DFT results

orthorhombic Zn3SeTe2 (Cmc2_1, #36) / SevenNet-l3i5 (machine-learned potential) / energy of formation: -0.54 eV per atom